crystal	symmetry	case	theory	remark	result
OsS2Br12	No. 12	-	rVV10	-	atomic volume 31.4 Å³ per atom
Pd2Ge	P63/mmc	-	PET-MAD-S 1.6 (machine-learned potential)	-	atomic volume 14.9 Å³ per atom
ordered WSe0.5Te1.5	No. 6	-	mBEEF	doubtful: it includes the strain energy of another functional's geometry	formation energy from the elements -0.18 eV/atom
Sc2Mn2CSi2	No. 12	moments aligned ferromagnetically	DFT (r2SCAN)	-	formation energy from the elements -0.62 eV/atom